Simulation summary

We ran DFT (PBEsol) on Y-doped wurtzite AlN with Y on 16.7% of cation sites ((0001) film at -1% biaxial strain, one quasi-random Al40Y8N48 cell, single domain) (remark: not checked against measurements) and found that its piezoelectric tensor element e33 is 1.68 C/m², its piezoelectric tensor element e31 is -0.81 C/m², its piezoelectric tensor element e15 is -0.49 C/m² and its e31,f piezoelectric coefficient of a substrate-clamped film is -1.52 C/m². We ran r2SCAN+rVV10 on cation-deficient wurtzite Al$_{0.67}$Sc$_{0.33}$N with 6.25% of cation sites vacant to compensate Ge on 18.8% of cation sites (stress-free, one quasi-random Al20Sc16Ge9N48 cell, single domain) (remark: not checked against measurements) and found that its piezoelectric tensor element e33 is 2.50 C/m², its piezoelectric tensor element e31 is -0.51 C/m², its piezoelectric tensor element e15 is -0.22 C/m² and its e31,f piezoelectric coefficient of a substrate-clamped film is -1.93 C/m². When Mg-doped wurtzite ZnO with Mg on 16.7% of cation sites ((0001) film at +2% biaxial strain, one quasi-random Zn40Mg8O48 cell, single domain) is calculated with DFT-LDA (remark: not checked against measurements), the piezoelectric tensor element e33 is 1.72 C/m², the piezoelectric tensor element e31 is -0.55 C/m², the piezoelectric tensor element e15 is -0.43 C/m² and the e31,f piezoelectric coefficient of a substrate-clamped film is -1.64 C/m². When Zn and Zr co-doped wurtzite GaN (8.33% and 8.33% of cation sites, respectively) ((0001) film at 0% biaxial strain, one quasi-random Ga40Zn4Zr4N48 cell, single domain) is calculated with r2SCAN+rVV10 (remark: not checked against measurements), the piezoelectric tensor element e33 is 1.20 C/m², the piezoelectric tensor element e31 is -0.51 C/m², the piezoelectric tensor element e15 is -0.31 C/m² and the e31,f piezoelectric coefficient of a substrate-clamped film is -0.90 C/m². When HfO$_{2}$:Ce (Pca2₁, Ce on 3.12% of cation sites) (stress-free, one quasi-random Hf31CeO64 cell, single domain, axis 1 the long one and 3 along the polarization as counted from fluorite) is calculated with HSE06 hybrid DFT (remark: not checked against measurements), the piezoelectric tensor element e33 is -1.34 C/m², the piezoelectric tensor element e31 is -1.85 C/m², the piezoelectric tensor element e32 is -1.42 C/m², the piezoelectric tensor element e15 is -0.29 C/m² and the piezoelectric tensor element e24 is 0.54 C/m². We ran DFT-LDA on cation-codoped polar orthorhombic ZrO$_{2}$ containing Ca (3.12% of cation sites) and Mo (3.12% of cation sites) (stress-free, one quasi-random Zr30CaMoO64 cell, single domain, axis 1 the long one and 3 along the polarization as counted from fluorite) (remark: not checked against measurements) and found that its piezoelectric tensor element e33 is -1.84 C/m², its piezoelectric tensor element e31 is -1.53 C/m², its piezoelectric tensor element e32 is -1.78 C/m², its piezoelectric tensor element e15 is -0.20 C/m² and its piezoelectric tensor element e24 is 0.81 C/m². When wurtzite AlN with Be on 12.5% of the cation sites and Sn on 12.5% of the cation sites (stress-free, one quasi-random Al36Be6Sn6N48 cell, single domain) is calculated with DFT (PBEsol) (remark: not checked against measurements), the piezoelectric tensor element e33 is 1.61 C/m², the piezoelectric tensor element e31 is -0.64 C/m², the piezoelectric tensor element e15 is -0.34 C/m² and the e31,f piezoelectric coefficient of a substrate-clamped film is -1.16 C/m². When Zn and Zr co-doped wurtzite GaN (12.5% and 12.5% of cation sites, respectively) (stress-free, one quasi-random Ga36Zn6Zr6N48 cell, single domain) is calculated with DFT (PBEsol) (remark: not checked against measurements), the piezoelectric tensor element e33 is 1.70 C/m², the piezoelectric tensor element e31 is -0.61 C/m², the piezoelectric tensor element e15 is -0.27 C/m² and the e31,f piezoelectric coefficient of a substrate-clamped film is -1.32 C/m². We ran DFT-LDA on HfO$_{2}$:Ti (Pca2₁, Ti on 12.5% of cation sites) ((001) film at -2% biaxial strain, one quasi-random Hf28Ti4O64 cell, single domain, axis 1 the long one and 3 along the polarization as counted from fluorite) (remark: not checked against measurements) and found that its piezoelectric tensor element e33 is -0.79 C/m², its piezoelectric tensor element e31 is -0.92 C/m², its piezoelectric tensor element e32 is -1.56 C/m², its piezoelectric tensor element e15 is -0.05 C/m² and its piezoelectric tensor element e24 is 0.96 C/m². We ran r2SCAN meta-GGA on wurtzite Al0.75Sc0.25N with C on 2.08% of the anion sites and O on 2.08% of the anion sites (stress-free, one quasi-random Al36Sc12CN46O cell, single domain) (remark: not checked against measurements) and found that its piezoelectric tensor element e33 is 2.30 C/m², its piezoelectric tensor element e31 is -0.72 C/m², its piezoelectric tensor element e15 is -0.24 C/m² and its e31,f piezoelectric coefficient of a substrate-clamped film is -1.90 C/m². When polar Pca2₁ orthorhombic ZrO$_{2}$ ((011) film at +3% biaxial strain, single domain, axis 1 the long one and 3 along the polarization as counted from fluorite) is calculated with DFT (PBEsol) (remark: not checked against measurements), the piezoelectric tensor element e33 is -2.02 C/m², the piezoelectric tensor element e31 is -3.73 C/m², the piezoelectric tensor element e32 is -2.53 C/m², the piezoelectric tensor element e15 is -0.68 C/m² and the piezoelectric tensor element e24 is 0.69 C/m². We ran r2SCAN+rVV10 on Y-doped wurtzite Al$_{0.83}$Sc$_{0.17}$N with Y on 4.17% of cation sites (stress-free, one quasi-random Al38Sc8Y2N48 cell, single domain) (remark: not checked against measurements) and found that its piezoelectric tensor element e33 is 1.96 C/m², its piezoelectric tensor element e31 is -0.69 C/m², its piezoelectric tensor element e15 is -0.32 C/m² and its e31,f piezoelectric coefficient of a substrate-clamped film is -1.59 C/m². When Sr and Ti co-doped wurtzite GaN (4.17% and 4.17% of cation sites, respectively) (stress-free, one quasi-random Ga44Sr2Ti2N48 cell, single domain) is calculated with r2SCAN meta-GGA (remark: not checked against measurements), the piezoelectric tensor element e33 is 0.78 C/m², the piezoelectric tensor element e31 is -0.36 C/m², the piezoelectric tensor element e15 is -0.28 C/m² and the e31,f piezoelectric coefficient of a substrate-clamped film is -0.59 C/m². When polar orthorhombic (Pca21) HfO2 with Sn on 6.25% of the cation sites and uncompensated vacancies on 1.56% of the O sites (stress-free, one quasi-random Hf30Sn2O63 cell, single domain, axis 1 the long one and 3 along the polarization as counted from fluorite) is calculated with HSE06 hybrid DFT (remark: not checked against measurements), the piezoelectric tensor element e33 is -1.36 C/m², the piezoelectric tensor element e31 is -2.35 C/m², the piezoelectric tensor element e32 is -1.60 C/m², the piezoelectric tensor element e15 is -0.41 C/m² and the piezoelectric tensor element e24 is 0.48 C/m². When polar orthorhombic (Pca21) HfO2 with Ba on 3.12% of the cation sites and compensating vacancies on 1.56% of the O sites ((111) film at +2% biaxial strain, one quasi-random Hf31BaO63 cell, single domain, axis 1 the long one and 3 along the polarization as counted from fluorite) is calculated with DFT-LDA (remark: not checked against measurements), the piezoelectric tensor element e33 is -1.35 C/m², the piezoelectric tensor element e31 is -1.81 C/m², the piezoelectric tensor element e32 is -1.58 C/m², the piezoelectric tensor element e15 is -0.33 C/m² and the piezoelectric tensor element e24 is 0.60 C/m². We ran r2SCAN meta-GGA on polar orthorhombic (Pca21) HfO2 with Sn on 6.25% of the cation sites ((111) film at 0% biaxial strain, one quasi-random Hf30Sn2O64 cell, single domain, axis 1 the long one and 3 along the polarization as counted from fluorite) (remark: not checked against measurements) and found that its piezoelectric tensor element e33 is -1.65 C/m², its piezoelectric tensor element e31 is -2.50 C/m², its piezoelectric tensor element e32 is -1.67 C/m², its piezoelectric tensor element e15 is -0.42 C/m² and its piezoelectric tensor element e24 is 0.52 C/m². When the polar Pca2₁ phase of Hf$_{0.5}$Zr$_{0.5}$O$_{2}$ with 12.5 cat.% Gd and compensating vacancies on 3.12% of O sites ((111) film at 0% biaxial strain, one quasi-random Hf14Zr14Gd4O62 cell, single domain, axis 1 the long one and 3 along the polarization as counted from fluorite) is calculated with r2SCAN meta-GGA (remark: not checked against measurements), the piezoelectric tensor element e33 is -0.58 C/m², the piezoelectric tensor element e31 is -0.39 C/m², the piezoelectric tensor element e32 is -1.05 C/m², the piezoelectric tensor element e15 is 0.15 C/m² and the piezoelectric tensor element e24 is 0.71 C/m². When the polar Pca2₁ phase of Hf$_{0.5}$Zr$_{0.5}$O$_{2}$ with 18.8 cat.% Sc and compensating vacancies on 4.69% of O sites (stress-free, one quasi-random Hf13Zr13Sc6O61 cell, single domain, axis 1 the long one and 3 along the polarization as counted from fluorite) is calculated with DFT (PBEsol) (remark: not checked against measurements; the polar phase is strongly distorted; a more distorted form of the stress-free polar phase is lower; functionals disagree widely), the piezoelectric tensor element e33 is 0.02 C/m². When wurtzite AlN with Ca on 16.7% of the cation sites and Ti on 16.7% of the cation sites (stress-free, one quasi-random Al32Ca8Ti8N48 cell, single domain) is calculated with r2SCAN meta-GGA (remark: not checked against measurements), the piezoelectric tensor element e33 is 1.37 C/m², the piezoelectric tensor element e31 is -0.59 C/m², the piezoelectric tensor element e15 is -0.27 C/m² and the e31,f piezoelectric coefficient of a substrate-clamped film is -1.21 C/m². We ran r2SCAN+rVV10 on cation-deficient wurtzite Al$_{0.67}$Sc$_{0.33}$N with 4.17% of cation sites vacant to compensate Si on 12.5% of cation sites (stress-free, one quasi-random Al24Sc16Si6N48 cell, single domain) (remark: not checked against measurements) and found that its piezoelectric tensor element e33 is 2.16 C/m², its piezoelectric tensor element e31 is -0.51 C/m², its piezoelectric tensor element e15 is -0.27 C/m² and its e31,f piezoelectric coefficient of a substrate-clamped film is -1.64 C/m². When hexagonal wurtzite Al$_{0.75}$Sc$_{0.25}$N having Zn on 18.8% of its cation sites and compensating vacancies on 6.25% of its N sites (stress-free, one quasi-random Al27Sc12Zn9N45 cell, single domain) is calculated with DFT-LDA (remark: not checked against measurements), the piezoelectric tensor element e33 is 2.40 C/m², the piezoelectric tensor element e31 is -0.54 C/m², the piezoelectric tensor element e15 is -0.23 C/m² and the e31,f piezoelectric coefficient of a substrate-clamped film is -2.15 C/m². We ran DFT (PBEsol) on Pca2₁ ZrO$_{2}$ with 6.25% Y on cation sites and 3.12% F on anion sites (stress-free, one quasi-random Zr30Y2O62F2 cell, single domain, axis 1 the long one and 3 along the polarization as counted from fluorite) (remark: not checked against measurements) and found that its piezoelectric tensor element e33 is -1.45 C/m², its piezoelectric tensor element e31 is -1.47 C/m², its piezoelectric tensor element e32 is -1.69 C/m², its piezoelectric tensor element e15 is -0.25 C/m² and its piezoelectric tensor element e24 is 0.75 C/m². We ran DFT (PBEsol) on O-deficient orthorhombic Pca2_1 ZrO$_{2}$ with uncompensated vacancies on 6.25% of the O sites (stress-free, Zr32O60 cell, single domain, axis 1 the long one and 3 along the polarization as counted from fluorite) (remark: not checked against measurements) and found that its piezoelectric tensor element e33 is -2.34 C/m², its piezoelectric tensor element e31 is -1.20 C/m², its piezoelectric tensor element e32 is -1.64 C/m², its piezoelectric tensor element e15 is -0.20 C/m² and its piezoelectric tensor element e24 is 0.72 C/m². When w-Al$_{0.67}$Sc$_{0.33}$N:(Zn,O) with Zn substituting 2.08% of cations and O substituting 2.08% of anions (stress-free, one quasi-random Al31Sc16ZnN47O cell, single domain) is calculated with HSE06 hybrid DFT (remark: not checked against measurements), the piezoelectric tensor element e33 is 2.80 C/m², the piezoelectric tensor element e31 is -0.76 C/m², the piezoelectric tensor element e15 is -0.25 C/m² and the e31,f piezoelectric coefficient of a substrate-clamped film is -2.68 C/m². We ran DFT (PBEsol) on the polar Pca2₁ phase of Hf$_{0.5}$Zr$_{0.5}$O$_{2}$ with 6.25 cat.% La and compensating vacancies on 1.56% of O sites ((001) film at -3% biaxial strain, one quasi-random Hf15Zr15La2O63 cell, single domain, axis 1 the long one and 3 along the polarization as counted from fluorite) (remark: not checked against measurements; functionals disagree widely) and found that its piezoelectric tensor element e33 is -0.42 C/m². We ran r2SCAN+rVV10 on Zn and Hf co-doped wurtzite GaN (8.33% and 8.33% of cation sites, respectively) (stress-free, one quasi-random Ga40Zn4Hf4N48 cell, single domain) (remark: not checked against measurements) and found that its piezoelectric tensor element e33 is 1.19 C/m², its piezoelectric tensor element e31 is -0.51 C/m², its piezoelectric tensor element e15 is -0.29 C/m² and its e31,f piezoelectric coefficient of a substrate-clamped film is -0.89 C/m². When polar orthorhombic (Pca21) Hf0.5Zr0.5O2 with Sc on 6.25% of the cation sites and compensating vacancies on 1.56% of the O sites ((001) film at 0% biaxial strain, one quasi-random Hf15Zr15Sc2O63 cell, single domain, axis 1 the long one and 3 along the polarization as counted from fluorite) is calculated with r2SCAN+rVV10 (remark: not checked against measurements), the piezoelectric tensor element e33 is -1.31 C/m², the piezoelectric tensor element e31 is -1.31 C/m², the piezoelectric tensor element e32 is -1.50 C/m², the piezoelectric tensor element e15 is -0.19 C/m² and the piezoelectric tensor element e24 is 0.66 C/m². When cation-deficient wurtzite AlN with 2.08% of cation sites vacant to compensate Si on 6.25% of cation sites ((0001) film at +3% biaxial strain, one quasi-random Al44Si3N48 cell, single domain) is calculated with r2SCAN meta-GGA (remark: not checked against measurements), the piezoelectric tensor element e33 is 2.08 C/m², the piezoelectric tensor element e31 is -0.40 C/m², the piezoelectric tensor element e15 is -0.11 C/m² and the e31,f piezoelectric coefficient of a substrate-clamped film is -1.11 C/m². When Hf$_{0.5}$Zr$_{0.5}$O$_{2}$:Ce (Pca2₁, Ce on 12.5% of cation sites) ((111) film at -2% biaxial strain, one quasi-random Hf14Zr14Ce4O64 cell, single domain, axis 1 the long one and 3 along the polarization as counted from fluorite) is calculated with r2SCAN meta-GGA (remark: not checked against measurements), the piezoelectric tensor element e33 is -1.76 C/m², the piezoelectric tensor element e31 is -1.32 C/m², the piezoelectric tensor element e32 is -1.60 C/m², the piezoelectric tensor element e15 is -0.11 C/m² and the piezoelectric tensor element e24 is 0.78 C/m². When ZrO$_{2}$:Si (Pca2₁, Si on 6.25% of cation sites) ((111) film at +1% biaxial strain, one quasi-random Zr30Si2O64 cell, single domain, axis 1 the long one and 3 along the polarization as counted from fluorite) is calculated with r2SCAN+rVV10 (remark: not checked against measurements; the polar phase is strongly distorted), the piezoelectric tensor element e33 is -1.36 C/m², the piezoelectric tensor element e31 is -1.31 C/m², the piezoelectric tensor element e32 is -1.52 C/m², the piezoelectric tensor element e15 is -0.15 C/m² and the piezoelectric tensor element e24 is 0.97 C/m². When Sr and Ti co-doped wurtzite AlN (25% and 25% of cation sites, respectively) (stress-free, one quasi-random Al24Sr12Ti12N48 cell, single domain) is calculated with r2SCAN+rVV10 (remark: not checked against measurements), the piezoelectric tensor element e33 is 1.50 C/m², the piezoelectric tensor element e31 is -0.29 C/m², the piezoelectric tensor element e15 is -0.28 C/m² and the e31,f piezoelectric coefficient of a substrate-clamped film is -1.05 C/m². We ran DFT (PBEsol) on ZrO$_{2}$:Ce (Pca2₁, Ce on 6.25% of cation sites) ((001) film at +2% biaxial strain, one quasi-random Zr30Ce2O64 cell, single domain, axis 1 the long one and 3 along the polarization as counted from fluorite) (remark: not checked against measurements) and found that its piezoelectric tensor element e33 is -2.26 C/m², its piezoelectric tensor element e31 is -2.81 C/m², its piezoelectric tensor element e32 is -2.13 C/m², its piezoelectric tensor element e15 is -0.51 C/m² and its piezoelectric tensor element e24 is 0.61 C/m².